DFT results

According to r²SCAN, NaInSi2O6 (C2/c) (no spin) has a D_calc of 4.13 g cm⁻³ and an E_coh of 5.62 eV per atom. Experiment gives NaInSi2O6 (pyroxene, C2/c) a density of 4.13 g/cm³ (calculated from X-ray cell). According to r²SCAN, Sc3ThTiCN4 (C2/m) has a D_calc of 6.33 g cm⁻³, an E_coh of 6.64 eV per atom and a density of states at the Fermi energy of 0.151 per eV per atom. According to HSE, Mg2NiZn2Ge (C2/m, no. 12) has a D_calc of 5.49 g cm⁻³ and a decomposition energy (negative if stable) of 88 meV per atom. According to r2SCAN+U+rVV10, MnV2F12 (R-3, no. 148) has a D_calc of 3.48 g cm⁻³ and a decomposition energy (negative if stable) of -2 meV per atom. At the r²SCAN level, CuGa5O8 (F-43m) shows a D_calc of 6.22 g cm⁻³, a decomposition energy (negative if stable) of 82 meV per atom and an E_coh of 4.76 eV per atom. At the r2SCAN+U+rVV10 level, Cu2HgO4 (I41/a) shows a D_calc of 8.50 g cm⁻³ and a decomposition energy (negative if stable) of 53 meV per atom. According to r²SCAN, GdAsO4 (P4/nbm) has a D_calc of 6.83 g cm⁻³, a decomposition energy (negative if stable) of 45 meV per atom and an E_coh of 5.57 eV per atom. At the r2SCAN+rVV10 level, NaMg2Hf2Zr (P-6m2) shows a D_calc of 6.07 g cm⁻³, a decomposition energy (negative if stable) of 116 meV per atom, an E_coh of 3.91 eV per atom and a density of states at the Fermi energy of 0.92 per eV per atom. According to r²SCAN, K2MoO3(SO4) (Cc) has a D_calc of 2.93 g cm⁻³, a decomposition energy (negative if stable) of 32 meV per atom and an E_coh of 4.77 eV per atom. At the GGA-PBEsol level, TaNbAu (P4/nmm) shows a D_calc of 15.01 g cm⁻³, a decomposition energy (negative if stable) of 28 meV per atom and a density of states at the Fermi energy of 0.83 per eV per atom. At the r²SCAN level, Al3TaO7 (P-1, no. 2) shows a D_calc of 5.89 g cm⁻³, a decomposition energy (negative if stable) of 65 meV per atom and an E_coh of 6.69 eV per atom. According to r²SCAN, Re3N (P63/mmc, no. 194) has a D_calc of 19.40 g cm⁻³, a decomposition energy (negative if stable) of 191 meV per atom, an E_coh of 6.77 eV per atom and a density of states at the Fermi energy of 0.56 per eV per atom. According to GGA-PBEsol, ScPdB3 (P-6m2, no. 187) has a D_calc of 6.08 g cm⁻³, a decomposition energy (negative if stable) of 96 meV per atom and a density of states at the Fermi energy of 0.43 per eV per atom. According to r²SCAN, AlPaCl8 (I-4) has a D_calc of 3.07 g cm⁻³, a decomposition energy (negative if stable) of 8 meV per atom and an E_coh of 4.01 eV per atom. According to r²SCAN, Co2MnGe (Cmcm, no. 63) (nonmagnetic calculation) has a D_calc of 9.34 g cm⁻³, an E_coh of 3.83 eV per atom and a density of states at the Fermi energy of 1.735 per eV per atom. According to r2SCAN+rVV10, RuCd7As16 (I222, no. 23) has a D_calc of 5.96 g cm⁻³, a decomposition energy (negative if stable) of 133 meV per atom and an E_coh of 2.75 eV per atom. According to r2SCAN+rVV10, Mg3Hg2Se5 (I-4m2, no. 119) has a D_calc of 5.31 g cm⁻³, a decomposition energy (negative if stable) of 29 meV per atom and an E_coh of 2.99 eV per atom. At the r2SCAN+rVV10 level, strontium bromide (SrBr2) (P-3m1, no. 164) shows a D_calc of 3.74 g cm⁻³, a decomposition energy (negative if stable) of 64 meV per atom and an E_coh of 4.00 eV per atom. Experimentally, SrBr2 (P4/n) has a density of 4.21 g/cm³ and a cohesive energy of 263.6 kcal/mol. At the r²SCAN level, Ca2MgAgCd2As4 (C2/m, no. 12) shows a D_calc of 5.22 g cm⁻³, a decomposition energy (negative if stable) of 48 meV per atom, an E_coh of 2.98 eV per atom and a density of states at the Fermi energy of 0.30 per eV per atom. At the r²SCAN level, MgBeTe2 (Pna21, no. 33) shows a D_calc of 4.31 g cm⁻³, a decomposition energy (negative if stable) of 37 meV per atom and an E_coh of 3.24 eV per atom. According to r²SCAN, Co3Ni2Ir (Amm2, no. 38) has a D_calc of 11.82 g cm⁻³, a decomposition energy (negative if stable) of 15 meV per atom, an E_coh of 5.11 eV per atom and a density of states at the Fermi energy of 0.67 per eV per atom. At the r2SCAN+U level, Rh2MoO6 (P42/mnm, no. 136) shows a D_calc of 6.85 g cm⁻³, a decomposition energy (negative if stable) of -36 meV per atom and a density of states at the Fermi energy of 0.18 per eV per atom. According to r2SCAN+D4, MoSiN3H (R3m) has a D_calc of 4.83 g cm⁻³ and a decomposition energy (negative if stable) of -9 meV per atom. According to r²SCAN, AlV2O6(OH) (Cmmm) has a D_calc of 2.03 g cm⁻³, a decomposition energy (negative if stable) of 12 meV per atom and an E_coh of 5.68 eV per atom. At the r2SCAN+rVV10 level, Ni6GeSi (P4/mmm, no. 123) shows a D_calc of 8.87 g cm⁻³, a decomposition energy (negative if stable) of 0 meV per atom, an E_coh of 5.14 eV per atom and a density of states at the Fermi energy of 0.48 per eV per atom. At the HSE level, AgMn12Se12At (R3, no. 146) shows a D_calc of 4.62 g cm⁻³ and a decomposition energy (negative if stable) of 31 meV per atom. According to r2SCAN+rVV10, MnTa3S6 (P6322, no. 182) has a D_calc of 7.29 g cm⁻³, a decomposition energy (negative if stable) of -34 meV per atom, an E_coh of 5.99 eV per atom and a density of states at the Fermi energy of 0.27 per eV per atom. At the r²SCAN level, Co2ZnAl (Fm-3m, no. 225) shows a D_calc of 7.60 g cm⁻³, an E_coh of 3.83 eV per atom and a density of states at the Fermi energy of 0.313 per eV per atom. At the r2SCAN+rVV10 level, TaS2Br2 (C2/m, no. 12) shows a D_calc of 5.57 g cm⁻³, a decomposition energy (negative if stable) of 21 meV per atom and an E_coh of 4.44 eV per atom. At the r2SCAN+rVV10 level, In9Sn7PTe15 (R-3m, no. 166) shows a D_calc of 6.61 g cm⁻³, a decomposition energy (negative if stable) of 62 meV per atom, an E_coh of 3.09 eV per atom and a density of states at the Fermi energy of 0.40 per eV per atom. According to r²SCAN, AcVO4 (P6222, no. 180) (nonmagnetic calculation) has a D_calc of 4.94 g cm⁻³ and an E_coh of 6.50 eV per atom. According to r²SCAN, Mn3Rh4PdAgIn3 (I-4m2) has a D_calc of 9.91 g cm⁻³, a decomposition energy (negative if stable) of 16 meV per atom, an E_coh of 4.26 eV per atom and a density of states at the Fermi energy of 0.21 per eV per atom.